DFT results

r2SCAN+rVV10 gives SnSTe (space group No. 187) a density of states N(E) averaged over approximately EF ± 0.2 eV of 0.545 states/eV per atom.

DFT (r2SCAN) gives Y₃Zn₂Al (space group No. 123) a density of states N(E) averaged over approximately EF ± 0.2 eV of 0.729 states/eV per atom.

hybrid DFT (HSE06) gives Pd4Ni (space group I4/mmm) (+2% uniaxial strain along [110], other dimensions held) a density of states N(E) averaged over approximately EF ± 0.2 eV of 0.487 states/eV per atom, a degree of spin polarisation around EF of -60.43 %, a largest on-site spin moment of 1.385 Bohr magnetons, a strain energy Es of 3.550 meV atom⁻¹ and a tension-positive uniaxial stress of 3.859 GPa.

hybrid DFT (HSE06) gives Zr₂BC (space group No. 38) a density of states N(E) averaged over approximately EF ± 0.2 eV of 0.263 states/eV per atom, an average vF of 5.908 10⁵ m/s, a Hill-averaged shear modulus GH of 161.7 GPa, an E_VRH of 384.2 GPa, a VRH Poisson's ratio of 0.188 and a vL (polycrystal) of 7.874 km s⁻¹.

r2SCAN+rVV10 predicts that MnVF₆ (space group No. 148) (remark: doubtful: the run may have ended in a false, metastable or unconverged electronic or spin state) has a density of states N(E) averaged over approximately EF ± 0.2 eV of 0.497 states/eV per atom and a degree of spin polarisation around EF of 100 %.

BLYP predicts that Nb₃W₅ (space group No. 25) has a density of states N(E) averaged over approximately EF ± 0.2 eV of 0.846 states/eV per atom.

DFT (r2SCAN) gives Ti3Ru2Ir (space group P4/mmm) a density of states N(E) averaged over approximately EF ± 0.2 eV of 0.567 states/eV per atom, a polarization-averaged intraband plasma energy of 4.232 eV, a ħω_p,ab of 4.630 eV, a bare c-axis plasma frequency ωp,c of 3.294 eV, a mean ρ0 × λ over crystal directions of 12.67 10⁻¹⁶ Ω m² and a product of resistivity and electron mean free path in the ab plane of 10.36 10⁻¹⁶ Ω m².

r2SCAN+SOC gives Nb₃MoAl₂C₂ (space group No. 156) a density of states N(E) averaged over approximately EF ± 0.2 eV of 0.366 states/eV per atom.

SCAN+rVV10 predicts that FeIn (space group No. 191) has a density of states N(E) averaged over approximately EF ± 0.2 eV of 0.551 states/eV per atom, a degree of spin polarisation around EF of -31.56 % and a largest on-site spin moment of 2.535 Bohr magnetons.

hybrid DFT (HSE06) predicts that Ga₂Al₂N₃Sb (space group No. 156) (under 5 GPa pressure) has a density of states N(E) averaged over approximately EF ± 0.2 eV of 0.140 states/eV per atom.

hybrid DFT (HSE06) predicts that MoV₂S₆ (space group No. 148) (at the lattice parameters of MoSn₂S₆) has a density of states N(E) averaged over approximately EF ± 0.2 eV of 0.502 states/eV per atom, a degree of spin polarisation around EF of 99.19 % and a largest on-site spin moment of 1.740 Bohr magnetons.

rSCAN gives hcp Cd (-1.5% axial strain in the [112̄0] direction) a density of states N(E) averaged over approximately EF ± 0.2 eV of 0.268 states/eV per atom and a tension-positive uniaxial stress of -0.440 GPa.